Formula & Symmetry & Case & Theory & Unit-cell parameter a [angstrom] & Unit-cell edge length c [angstrom] & Mean distance between the dopant and its 3 nearest neighbours [angstrom] & per-atom volume change ΔV/V0 [%] \\
\hline
Al₂LaO₆Y & R32 & Bi incorporated on the Y sublattice, site fraction 1/4 & PBE & 5.376 & 13.04 & 2.380 & 0.764 \\